Computed values

According to GFN1-xTB (tight binding), CuAgI2 (space group P-4m2) has a GH of 12.45 GPa, a Hill-averaged Young's modulus of 34.33 GPa, a polycrystalline Poisson's ratio ν (Hill average) of 0.379, a longitudinal acoustic velocity (polycrystalline average) of 3.436 km/s, a transverse sound velocity vt of the polycrystalline aggregate of 1.518 km/s and a ΘD (elastic) of 159.6 K.
At the AM05 level, CsCl-type caesium bromide shows a GH of 8.63 GPa, a Hill-averaged Young's modulus of 21.58 GPa, a single-crystal elastic constant C11 of 30.81 GPa, a single-crystal elastic constant C12 of 6.16 GPa and a single-crystal elastic constant C44 of 6.78 GPa. When CsBr (Pm-3m) is measured, the shear modulus is 8.8 GPa (cubic, polycrystal, 293 K), the Young's modulus is 23 GPa (cubic, 293 K, polycrystalline average calculated from single-crystal elastic data), the C11 is 31 GPa (cesium chloride, single crystal), the C12 is 8.41 GPa (single crystal, 300 K, adiabatic, ultrasonic) and the C44 is 7.521 GPa (300 K).
At the PBEsol level, L12 YPt3 (space group Pm-3m, no. 221) (under biaxial strain of +1% in the (001) plane) shows a density of states within about 0.2 eV of the Fermi energy of 0.696 states/eV per atom, an average band velocity magnitude at EF of 4.014 10⁵ m/s, a free-carrier plasma energy averaged over all directions of 4.924 eV, a free-carrier plasma energy in the ab plane of 4.896 eV, a Drude plasma energy ħω_p along the c axis of 4.979 eV and a (ρλ)_avg over directions of 10.40 10⁻¹⁶ Ω m².
According to LDA, L12 scandium trialuminide (under biaxial strain of -3% in the (110) plane) has a density of states within about 0.2 eV of the Fermi energy of 0.306 states/eV per atom, an average band velocity magnitude at EF of 7.296 10⁵ m/s, a strain energy per atom of 21.88 meV/atom and an avg. in-plane stress (+ = tension) of -7.549 GPa.
At the PBEsol level, Cu3Sn (space group Pm-3m) (on the lattice of Pt3Sn) shows a density of states within about 0.2 eV of the Fermi energy of 0.339 states/eV per atom and an average band velocity magnitude at EF of 10.12 10⁵ m/s.
According to PET-OMAD-S (machine-learned potential), beta-lithium aluminide has a volume of 15.8 Å^3/atom.
At the r²SCAN level, Cu1 In2 (space group P-3m1, no. 164) shows a volume of 20.5 Å^3/atom.
According to PBEsol, Nb2AlC MAX phase (under biaxial strain of -3% in the (10-10) plane) has a unit cell dimension c of 13.43 angstrom, a theoretical density of 6.776 g/cc, a mean nearest-neighbour (NN) spacing of 2.301 angstrom, a shortest Nb–neighbor distance in the first coordination shell of 2.142 angstrom, a longest Nb–X distance (X = first-shell neighbor) of 2.181 angstrom and an ε⊥ (normal to the (10-10) plane) of 2.263 %. Experiment gives unstrained Nb2AlC (MAX phase, P63/mmc) a = 3.1, c = 13.8 Å. Experiment gives unstrained Nb2AlC (P63/mmc) a density of 6.44 g/cm³ (ceramic).